rutile TiO2 with 2 Ti replaced by Al and 1 oxygen vacancy in a supercell of 8 formula units, most stable configuration found, (001)-oriented film, -2% in-plane biaxial strain, Cm symmetry / DFT (PBEsol) (remark: not checked against measurements) / strain energy relative to the stress-free cell 23.4 meV per formula unit / mean in-plane stress (positive if tensile) -6.3 GPa
TiO2 crystallized in the anatase phase, C2/m film in (101) orientation, strained +0.5% along both in-plane directions / r²SCAN+rVV10 (remark: not checked against measurements) / strain energy relative to the stress-free cell 1.6 meV per formula unit / mean in-plane stress (positive if tensile) 1.5 GPa
perovskite compound SrHfO3, epitaxial (001) film, in-plane biaxial strain of +2%, orthorhombic Pnma / r²SCAN+rVV10 (remark: not checked against measurements) / strain energy relative to the stress-free cell 55.6 meV per formula unit / mean in-plane stress (positive if tensile) 6.7 GPa
8-formula-unit SrTiO3 perovskite supercell with 4 Ca substituted for Sr, one quasi-random cell, (001) film clamped to the lattice of LaNiO3, space group Pm / DFT (PBEsol) (remark: not checked against measurements; the perovskite cell's tilts and polarity may come from its cation order; for one orientation of the dopants) / strain energy relative to the stress-free cell 33.7 meV per formula unit
Ruddlesden-Popper Ba2ZrO4, (001) film at 0% biaxial strain, space group P42/ncm / DFT (PBEsol) (remark: not checked against measurements; functionals give different space groups) / strain energy relative to the stress-free cell 0.0 meV per formula unit / mean in-plane stress (positive if tensile) 0.0 GPa
perovskite SrTiO3, (110) film clamped to the lattice of CaRuO3, space group Imma / DFT-LDA (remark: not checked against measurements) / strain energy relative to the stress-free cell 54.6 meV per formula unit / mean in-plane stress (positive if tensile) -7.9 GPa / imposed biaxial strain (positive if tensile) -2.11 %
rutile TiO2 with 1 Hf for Ti in 8 formula units, (110) film clamped to the lattice of IrO2, space group Imm2 / r²SCAN+rVV10 (remark: not checked against measurements; functionals give different space groups; for one orientation of the dopants) / strain energy relative to the stress-free cell 120.3 meV per formula unit / mean in-plane stress (positive if tensile) 3.8 GPa / strain imposed on the film's plane through the basal lattice constant (positive if tensile) -3.18 % / strain imposed on the film's plane through lattice constant c (positive if tensile) 5.83 %
rutile polymorph of TiO2, (110) film strained 25% of the way to the lattice of MoO2, space group Imma / DFT (PBEsol) (remark: not checked against measurements) / strain energy relative to the stress-free cell 9.9 meV per formula unit / mean in-plane stress (positive if tensile) -1.2 GPa / strain imposed on the film's plane through the basal lattice constant (positive if tensile) 1.37 % / strain imposed on the film's plane through lattice constant c (positive if tensile) -1.41 %
perovskite GdScO3, (001) film at 0% biaxial strain, space group Pnma / r²SCAN+rVV10 (remark: not checked against measurements; functionals give different space groups) / strain energy relative to the stress-free cell 0.2 meV per formula unit / mean in-plane stress (positive if tensile) -0.1 GPa
Ruddlesden-Popper Ba2TiO4, (001) film at +2% biaxial strain, space group Cmcm / r²SCAN+rVV10 (remark: not checked against measurements) / strain energy relative to the stress-free cell 40.2 meV per formula unit / mean in-plane stress (positive if tensile) 2.8 GPa
rutile polymorph of TiO2, (110) film strained 50% of the way to the lattice of IrO2, space group Cmm2 / r²SCAN+rVV10 (remark: not checked against measurements) / strain energy relative to the stress-free cell 43.4 meV per formula unit / mean in-plane stress (positive if tensile) 5.1 GPa / strain imposed on the film's plane through the basal lattice constant (positive if tensile) -1.20 % / strain imposed on the film's plane through lattice constant c (positive if tensile) 3.56 %
RP Sr2HfO4, P42/ncm film in (001) orientation, strained 0% along both in-plane directions / DFT (PBEsol) (remark: not checked against measurements) / strain energy relative to the stress-free cell 0.0 meV per formula unit / mean in-plane stress (positive if tensile) 0.0 GPa
perovskite compound CaHfO3, epitaxial (110) film, in-plane biaxial strain of -2%, orthorhombic Pnma / r²SCAN+rVV10 (remark: not checked against measurements) / strain energy relative to the stress-free cell 24.4 meV per formula unit / mean in-plane stress (positive if tensile) -4.2 GPa
rutile TiO2 with 2 Ti replaced by Al and 1 oxygen vacancy in a supercell of 16 formula units, lowest arrangement found, (110) film strained 50% of the way to the lattice of SnO2, space group Cm / r²SCAN+rVV10 (remark: not checked against measurements; the rutile cell can't hold a distortion that may lower it; for one orientation of the dopants) / strain energy relative to the stress-free cell 93.2 meV per formula unit / mean in-plane stress (positive if tensile) 12.6 GPa / strain imposed on the film's plane through the basal lattice constant (positive if tensile) 1.96 % / strain imposed on the film's plane through lattice constant c (positive if tensile) 4.43 %
perovskite compound BaZrO3, (001) film at +2% biaxial strain, space group Fmmm / DFT-LDA (remark: not checked against measurements; its symmetry isn't settled) / strain energy relative to the stress-free cell 58.4 meV per formula unit / mean in-plane stress (positive if tensile) 6.6 GPa
perovskite compound SrTiO3, I4cm film in (001) orientation, strained -1% along both in-plane directions / r²SCAN+rVV10 (remark: not checked against measurements) / strain energy relative to the stress-free cell 8.1 meV per formula unit / mean in-plane stress (positive if tensile) -2.7 GPa